Calculated properties

Crystal, Space group, Case, Method, Ionization energy [eV]
Bi2B8O15, P-1, "(101) surface, ending in B over half a plane of O, half a plane of B, half a plane of O, O and O, from the bulk band edges", HSE06, 7.2
AgFSeSr (001) surface, #129, "top layer a half layer of Ag, then Se, from the bulk band edges", HSE06, 5.7
ZrSe3, P21/m, "(001) surface, ending in 2 Se over Zr, from the bulk band edges", r2SCAN+rVV10, 5.6
BaC2N4Zn (010) surface, #61, "top layer ZnN2, then C, from the bulk band edges", HSE06, 6.2
SrZnTi2O6, C2/c, "(110) surface, ending in O over Sr, from the bulk band edges", r²SCAN, 6.2
Cd2MgTe3 (010) surface, #9, "top layer MgCdTe2, then Cd2Te2, from the bulk band edges", HSE06, 5.9
Sr2FeSbO6, I4/m, "(110) surface, ending in Sr2O2 over O, from the bulk band edges", r2SCAN+U, 4.0
Cu4P10Sn (11-20) surface, #160, "top layer a half layer of Cu2P6, then Cu2SnP4, from the bulk band edges", r²SCAN, 5.6